Within r²SCAN+rVV10, Cu₂Mo₂S₅ [P1̄] is found to have a net moment of 0.0 μB/atom.
Within r²SCAN+rVV10, GaLaMg₂MnP₄ [P3] is found to have a volume of 22 Å³/atom.
Within r²SCAN, Fe₂Si₃ [P4̄c2] is found to have a volume of 12 Å³/atom.
KNbO₂ [P6₃/mmc] was studied in HSE06, where its calculated least direct gap equals 2.28 eV and its calculated band gap with spin-orbit coupling equals 1.88 eV.
Within r²SCAN, AlB₂O₆Y [C2/c] is found to have an electronic permittivity by r2SCAN of 3.37.
Bi₃W [P3m1] was studied in r²SCAN+rVV10, where its energy of formation equals 0.1 eV/atom.
CsO₂Sc [Cmce] was studied in HSE06, where its net moment equals 0.0 μB/atom.
Ca₂Ni₉O₁₃ [Cm] was studied in r²SCAN (remark: the magnetic order is undecided), where its largest atomic moment equals 1.62 μB, its magnetisation equals 0.10 T, its size of the spin polarisation at Fermi level equals 95 % and its lead of parallel spins over the best other order equals -33 meV per magnetic atom.
C₂FeLu [Amm2] was studied in PBEsol, where its density equals 9.51 g/cm³, its energy above competing phases equals -19 meV/atom and its states at Fermi level equals 0.55 per eV per atom.
PtS₆SbV [P1̄] was studied in HSE06+D3, where its energy of formation equals -0.6 eV/atom.
Within r²SCAN, HgPt [C2/m] is found to have a shear modulus of 29 GPa and a Young's modulus of 81 GPa.
Within r²SCAN+DMFT at 600 K with a fixed double counting, paramagnetic, Ni₂Pd₃ [I4/mmm] (double counting: fixed, bands: r2scan, kelvin: 600) is found to have a paramagnet's largest lasting local moment along one axis by DMFT of 0.59 μB and a largest instantaneous local moment along one axis by DMFT of 1.05 μB.